[r2SCAN+rVV10] amorphous HfO2 film surface with an areal OH density of 6.7/nm², reaction OH* + BuSH → SBu* + H2O (BuSH = butanethiol), A = 1.19 nm² per cell (remark: this method missed its lab check on barriers; one patch of a glass that a learned potential made): activation energy E_a referenced to the adsorbed state = 0.59 eV, TS energy relative to separated reactants = -0.52 eV
[rev-vdW-DF2//r2SCAN+rVV10] TiN(111) capped by 1 ML O in the next-layer N positions, with one in three O bearing H, reaction Ru(acac)2(CO)2 → Ru(acac)2(CO)* + CO (Ru(acac)2(CO)2 = bis(acetylacetonato)dicarbonylruthenium), A = 1.62 nm² per cell (remark: r2SCAN+rVV10 missed its lab check on barriers; the saddle may be that of another motion): activation energy E_a referenced to the adsorbed state = 1.83 eV, TS energy relative to separated reactants = 0.98 eV